Computed values

LaNbO3(TeO3) [P-1], holes / HSE06 + SOC (remark: The holes are so heavy that they may hop rather than move in bands, which the calculation assumes) / Seebeck coefficient at 600 K (doping 1e+18 per cm³) 726 μV/K / Seebeck coefficient at 600 K (doping 1e+19 per cm³) 528 μV/K / Seebeck coefficient at 600 K (doping 1e+20 per cm³) 328 μV/K / Seebeck coefficient at 600 K (doping 1e+21 per cm³) 122 μV/K
barium hexafluorophosphate (Ba(PF6)2) [P-4m2] / r2SCAN and r2SCAN+rVV10 (remark: signs depend on the cell's orientation) / Pockels coefficient (r51) 2.37 pm/V / Pockels coefficient (r13) 1.33 pm/V
ordered Mg0.25Cd0.25Zn0.5O [I-42m] / r2SCAN meta-GGA / highest mode slope 7.8 cm-1/GPa / highest mode Gruneisen parameter 1.85 / least Gruneisen parameter of modes from 50 cm-1 -0.9 / bulk modulus 131 GPa
V3Fe [Pm-3n] / r2SCAN meta-GGA / rms displacement along one axis at 0 K (V) 0.040 Å / rms displacement along one axis at 0 K (Fe) 0.038 Å
Y3O3S [R-3] / r2SCAN meta-GGA / mean on site force constant (Y) 209 N/m / mean on site force constant (O) 164 N/m / mean on site force constant (S) 121 N/m
Ni6O7 [P-1] / r2SCAN+U / vibrational free energy (50 K) 65 meV/atom / vibrational free energy (100 K) 64 meV/atom / vibrational free energy (200 K) 57 meV/atom / vibrational free energy (298 K) 42 meV/atom / vibrational free energy (600 K) -38 meV/atom / vibrational free energy (1000 K) -202 meV/atom
strontium magnesium fluoride (SrMgF4) [Cmc21] / r2SCAN meta-GGA / largest longitudinal e 0.88 C/m² / size of hydrostatic d 2.1 pC/N / largest longitudinal g 143 mV m/N / largest thickness coupling k2 6.6 % / largest shear thickness coupling k2 35.3 % / largest clamped film e31f 1.74 C/m²
K3PtH5 [P4/mbm], valence-band holes / r2SCAN + SOC / Seebeck coefficient at 300 K (doping 1e+18 per cm³) 593 μV/K / Seebeck coefficient at 300 K (doping 1e+19 per cm³) 395 μV/K / Seebeck coefficient at 300 K (doping 1e+20 per cm³) 206 μV/K / Seebeck coefficient at 300 K (doping 1e+21 per cm³) 62 μV/K